Zr-Au-Al compound ZrAuAl (space group Imma)
functional: AM05
ΔE_f: -0.60 eV/atom